Computed values

CrO6SbZr [P42nm]
functional: r2SCAN+U
magnetic moment: 0.00 μ_B/atom

Ni11O26V6 [P-1]
functional: r2SCAN+U
remark: the magnetic order is undecided
magnetic moment: 0.05 μ_B/atom

Li2FeSiS4 [Pmn21]
functional: r²SCAN
magnetic moment: 0.00 μ_B/atom

MoNb2 [I4/mmm]
functional: r2SCAN+rVV10
magnetic moment: 0.00 μ_B/atom

garnet-type Cd3Ga2Ge3O12
functional: r²SCAN
magnetic moment: 0.00 μ_B/atom

B2O5Pb2 [P1]
functional: HSE
magnetic moment: 0.00 μ_B/atom

NdNiPt2Si [P4mm]
functional: r²SCAN
remark: 4f moments left out
magnetic moment: 0.00 μ_B/atom

N2SnTi3 [P63/mmc]
functional: r²SCAN
magnetic moment: 0.00 μ_B/atom

ordered Mg0.5Cd0.5Zr [P4mm]
functional: r²SCAN
remark: the magnetic order is undecided
magnetic moment: 0.03 μ_B/atom

Cu5Sn2 [Cmcm]
functional: GGA-PBEsol
magnetic moment: 0.00 μ_B/atom

AsCs2HgI6 [Fm-3m]
functional: r2SCAN+rVV10
magnetic moment: 0.00 μ_B/atom

β-gallium(II) sulfide
functional: rev-vdW-DF2
magnetic moment: 0.00 μ_B/atom